Calculations on cubic mercuric telluride (F-43m) with PBE yield a polycrystalline P-wave velocity of 2.637 km/s, a polycrystalline transverse sound velocity of 1.302 km/s and a Debye temperature from elastic constants of 130.4 K. Measurements on it find a longitudinal speed of sound of 2.76 km/s (298 K) and a Debye temperature of 144 K (sphalerite, 0 K).